DFT results

At the PBEsol on HSE06 geometries level, Si on Hf's site next to Ti on Hf's site in HfO2 (Pca21) (charge +1, spin 1/2, about C1 symmetry, nucleus: Hf with 7 O at 2.00 to 2.47 Å, 2.47 Å from the atom with the most spin) (remark: a lower, rearranged state exists; the electron may be partly the host's own; the isotropic part lacks core polarization) shows an isotropic ¹⁷⁷Hf hyperfine coupling a of -4.48 MHz and an axial ¹⁷⁷Hf hyperfine coupling b (A∥ = a + 2b) of -0.14 MHz.

According to PBEsol on HSE06 geometries, a W–vacancy defect pair (W(Hf)–Vac(Hf)) in ordered Hf₀.₅Zr₀.₅O₂ (Pc) (polar orthorhombic phase, Hf and Zr in alternate (001) planes, charge -1, spin 1/2, about C1 symmetry, nucleus: Hf with 7 O at 2.02 to 2.29 Å, 3.26 Å from the atom with the most spin) (remark: this charge is never the stable one; the isotropic part lacks core polarization) has an isotropic ¹⁷⁷Hf hyperfine coupling a of -3.33 MHz and an axial ¹⁷⁷Hf hyperfine coupling b (A∥ = a + 2b) of -0.15 MHz.